DFT results

r²SCAN on HSE06 geometries predicts that a Mg–C defect pair (Mg(Si)–C(Si)) in α-quartz SiO2 (P3221) (charge -1, spin 1/2, about C1 symmetry, nucleus: Si with 4 O at 1.56 to 1.65 Å, 4.66 Å from the atom with the most spin) has a net spin on the atom (in its Voronoi cell) of 0.001 electrons.